First-principles data

Calculations on the etch step (*N)2SiF2 + NH3(g) → (*N)SiF2(NH2) + *NH (NH3 breaking the Si-N back bond; once the site has reacted with 1 HF; the site also has a dative bond to *NH2) on beta-Si3N4 (0001) surface bearing 6.0 NH2 and 6.0 NH per nm² (1.50 nm² surface cell) with r2SCAN+rVV10 (remark: other bonds change too) yield a length of the Si–N bond formed in the reaction, in the product geometry of 1.69 Å and a length of the N–H bond formed in the reaction, in the product geometry of 1.01 Å.